According to DFT-r2SCAN, Bi substituting for Ca in SrCaNI [R3m] (1 in 7) has a lattice constant a of 3.915 Å, a lattice parameter c of 22.74 Å, a mean dopant–neighbour distance over the 3 closest atoms of 2.488 Å and a relative variation of the volume per atom of 1.261 %.